First-principles data

Q: What does r2SCAN+rVV10 give for a polar Pca2_1 Hf0.5Zr0.5O2(001) slab between the (110) faces of two molybdenum electrodes shorted together (8 cation planes thick, ordered alloy, bcc Mo strained to fit the film, abrupt single-domain model, polarization counted from cubic fluorite, with 1/6 O added for each outermost cation at its top interface, polarized toward the top interface, planes counted from the interface that the polarization points away from) (remark: not checked against measurements)?
A: The electronic density of states D(EF) in cation layer 1 is 0.083 per eV per cation, the electronic density of states D(EF) in cation layer 2 is 0.0045 per eV per cation, the electronic density of states D(EF) in cation layer 3 is 0.00026 per eV per cation, the electronic density of states D(EF) in cation layer 4 is 2.1e-05 per eV per cation, the electronic density of states D(EF) in cation layer 5 is 4.9e-05 per eV per cation and the electronic density of states D(EF) in cation layer 6 is 0.00071 per eV per cation.